amorphous In-Ga-Zn oxide (In:Ga:Zn = 2:3:1), Ga atom (neighbours O at 1.95, 1.97, 1.97, 1.98, 2.02 and 2.07 Å; nearest metal Ga at 2.84 Å; 3.64 Å from the defect) at an O vacancy (charge +2; the missing O was bonded to 1 In and 2 Ga; nearest metals In at 2.1 Å, Ga at 2.3 Å, Ga at 2.5 Å, Ga at 2.6 Å and Ga at 3.5 Å) by HSE06 ΔSCF on r2SCAN geometries (remark: not checked against measurements; a learned potential made the glass; without the cell's charged background, about 0.2 eV higher per unit of positive charge) -> XPS chemical shift ΔE$_b$ of the Ga 2p level relative to its mean in the defect-free film -0.44 eV